DFT results

At the r2SCAN+D4 level, Sc$_4$Se$_3$SCl$_4$ (space group P2$_1$/m) shows a volume per atom of 24.5 Å³ per atom.
According to HSE06, W$_8$TaGaSe$_6$S$_{12}$ (space group P6$_3$/mmc) has a computed minimum direct band gap of 1.92 eV.
According to RPA, on RPBE's structures, the (001) facet of Ti$_2$GeSi$_3$ (space group Pmmn) has a RPA adsorption energy of CO of -0.63 eV.
At the r2SCAN+rVV10 level, Be$_8$Zn$_2$PoTe$_9$ (space group Pm) shows a shear elastic modulus of 37 GPa and a modulus of elasticity in tension of 91 GPa.
At the r2SCAN level, Mg$_3$Be$_4$CdH$_{16}$ (magnesium beryllium cadmium hydride) (space group P$\bar{4}$) shows a compression modulus of 13 GPa.
At the r2SCAN+rVV10 level, intermetallic Cs$_3$Zn$_2$InBi$_3$ (space group Pmmn) shows an enthalpy of formation of -0.38 eV/atom.
According to r2SCAN, the (101) facet of FeCo$_2$B (iron cobalt boride) (space group Pnma) has a vacuum work function of 4.34 eV.
At the r2SCAN+rVV10 level, the (001) facet of BaLa$_2$Te$_4$ (barium lanthanum telluride) (space group I$\bar{4}$2d) shows a surface energy of 0.72 J/m^2.